Simulation summary

Within r2SCAN+rVV10, monolayer α-In2Se3 (uniform polarization reversal at fixed lattice, starting with the fourfold metal below and sixfold above, s is the path length over all atoms) (remark: not checked against measurements) is found to have an energy relative to the start at s = 1.99 Å of 22.7 meV per 5-atom cell, an energy relative to the start at s = 2.31 Å of 13.0 meV per 5-atom cell and an energy relative to the start at s = 2.55 Å of 11.8 meV per 5-atom cell.